Calculated properties

At the r²SCAN level, monoclinic MoTeSeF in P2/m ((1,1) superlattice) (remark: doubtful: the cells may differ in a second way, such as a distortion that only some of them made, so their differences needn't come from the stated change) shows a formation enthalpy of -0.70 eV atom⁻¹.
At the PET-MAD-S 1.6 (machine-learned potential) level, orthorhombic HfTiGe4 in Amm2 shows a Voigt–Reuss–Hill shear modulus of 67.74 GPa, a VRH-averaged elastic modulus E of 167.5 GPa, a polycrystalline Poisson's ratio ν (Hill average) of 0.236, a polycrystalline P-wave velocity of 4.806 km/s, a S-wave velocity of the polycrystalline material of 2.825 km/s and an elastic Debye temperature θ_D of 363.6 K.